We ran DFT-r2SCAN on the (010) surface of KTlCdSnTe4 (I222) (16.8 Å film) and found that its ionization potential (IP) is 5.76 eV. When ZrNbFe$_4$ (F-43m) is calculated with mBEEF (remark: doubtful: it includes the strain energy of another functional's geometry), the ΔH$_f$ is -0.13 eV atom⁻¹. We ran GAM on a (110)-oriented surface of Pb$_3$Sn$_2$S$_3$Se$_2$ (I4mm) (5.9 Å thick film) and found that its ionization potential (IP) is 4.18 eV. We ran DFT-HSE06 on a (100)-oriented surface of CuCd$_2$InS$_4$ (I-42m) (11.3 Å thick film) and found that its calculated direct band gap is 1.981 eV. When the (001) surface of Ir2NiGe4 (C2/m) (11.1 Å film) is calculated with r²SCAN+rVV10 (remark: doubtful: it includes the strain energy of another functional's geometry), the γ$_{surf}$ is 1.66 J/m². When F at the O position (FO) (site 2 of 2) in a sheet of CoSb$_2$O$_3$Br$_2$ (1 out of 12) is calculated with DFT-r2SCAN (remark: not the ground state), the unit cell dimension a is 5.270 Å, the lattice constant b is 8.291 Å, the thickness d from the bottommost to the topmost atom is 5.913 Å, the avg. dopant–NN distance (3 neighbors) is 2.217 Å and the ΔA$_{atom}$/A$_{atom}$ is 2.114 %. We ran DFT-r2SCAN on a (100)-oriented surface of Zn$_2$Ga$_2$Al$_3$ (C2/m) (11.4 Å thick film) and found that its density of states within about 0.2 eV of the Fermi energy is 0.358 states/eV per atom. We ran DFT (LDA) on a (010)-oriented surface of Cs$_2$CaCd$_2$S$_4$ (C2/m) (4.2 Å thick film) and found that its ionization potential (IP) is 4.57 eV. When Cd4HfSn3O12 (P-1) is calculated with DFT-r2SCAN, the volume per atom is 12.3 Å^3/atom. When GaAl$_4$P$_2$As$_3$ (Imm2) is calculated with MS0 (remark: doubtful), the CBM effective mass is 0.39 m_e. When a neutral Si vacancy in SrZn2AlSi (I4mm) (25-atom cell) is calculated with r²SCAN+SOC, the density of states within about 0.4 eV of the Fermi energy is 0.293 states/eV per atom. When a (10-11)-oriented surface of La$_4$Ga$_2$Al (R-3m) (8.8 Å thick film) is calculated with r²SCAN+D3(BJ), the vacuum work function is 2.68 eV.